cubic AlMo₃ (space group Pm-3n), free-standing [110] nanowire (d = 0.64 nm), 15 atoms/cell, cell formula Al₄Mo₁₁ by RPBE on rescaled r²SCAN geometries (remark: not checked against measurements) -> excess energy over the bulk crystal (0 K, surplus atoms referred to Al metal) 1.505 eV/atom, excess energy per nominal surface area (0 K, surplus atoms referred to Al metal) 2.52 J/m²
α-quartz SiO₂(0001) (bare, siloxane-bridged surface, no silanols), etch step (*O)SiF3 + HF(g) → *OH + SiF4(g) (HF breaking the last Si-O back bond; once the site has reacted with 3 HF), supercell cross-section 1.44 nm² by transition-state theory on HSE06-D3(BJ)//r²SCAN+rVV10 (remark: r2SCAN+rVV10 missed its lab check on barriers) -> log10 of the rate of crossing the barrier in s⁻¹ (from the gas at 1 Torr, per free site, 25 °C) -11.0, log10 of the rate of crossing the barrier in s⁻¹ (from the gas at 1 Torr, per free site, 250 °C) -5.4, log10 of the rate of crossing the barrier in s⁻¹ (from the gas at 1 Torr, per free site, 600 °C) -2.3, log10 of the rate constant of crossing the barrier in s⁻¹ (from the adsorbed state, 25 °C) -3.5
dangling bond on an In atom bonded to two As and one O, close to the interface of In-terminated InAs(001) with Al₂O₃, 0.5 Å into the InAs from interface 2, the lower cation-terminated (001) face of InAs against Al2O3, Fermi level at the VBM of InAs, against H2 molecules by HISS (remark: one site in one model; a nearby site is lower; a lower state of another sort isn't counted; not checked against measurements) -> formation energy from the H-passivated site (charge +1) -0.85 eV
amorphous In-Ga-Zn oxide (In:Ga:Zn = 2:1:1), O atom (bonded to 2 In and 1 Ga; 2.55 Å from the defect) at an O vacancy with one H 2.1 Å away (charge -1; as H on metal; the missing O was bonded to 2 In and 1 Ga; the metals nearest to the vacant site are Ga at 1.5 Å, In at 1.7 Å, In at 2.3 Å, Ga at 3.8 Å and In at 3.9 Å) by LAK on r²SCAN geometries (remark: such values missed their lab check; a learned potential made the glass; metals trap two of the electrons, and in HSE06 such forms are almost never as stable as charge +1) -> quadrupole coupling C_Q of ¹⁷O 5.23 MHz